| Compound | Space group | System | Theory | ⟨d<sub>NN</sub>⟩ [Å] | Height difference between the highest and lowest nuclei in the film [Å] | min. internuclear distance [Å] |
|---|---|---|---|---|---|---|
| Ti2Sn | I4/mmm | (001) surface, 13.5 Å film | r2SCAN meta-GGA | 2.855 | 11.83 | 2.835 |
| (110)-oriented AgP<sub>3</sub>O<sub>8</sub> surface | #12 | 12.3 Å slab | HSE06 hybrid DFT | 1.572 | 11.48 | 1.451 |
| (110)-oriented Sc<sub>4</sub>Zr surface | #87 | 15.2 Å slab | r2SCAN meta-GGA | 3.143 | 14.14 | 3.070 |
| ScZrSnC | P-6m2 | (11-20) surface, 6.7 Å film | r2SCAN meta-GGA | 2.367 | 4.894 | 2.118 |